Simulation summary

SiH2Cl2 + AlI3 → SiH2ClI + AlClI2 (gas-phase ligand exchange) was studied in transition-state theory with Eckart tunneling on r2SCAN-D4//ωB97X-D3(BJ) (remark: not checked against measurements), where its log10 of the rate constant in cm³ molecule⁻¹ s⁻¹ (100 °C, high-pressure limit) equals -21.2, its log10 of the rate constant in cm³ molecule⁻¹ s⁻¹ (200 °C, high-pressure limit) equals -19.9, its log10 of the rate constant in cm³ molecule⁻¹ s⁻¹ (300 °C, high-pressure limit) equals -19.0 and its log10 of the rate constant in cm³ molecule⁻¹ s⁻¹ (400 °C, high-pressure limit) equals -18.4.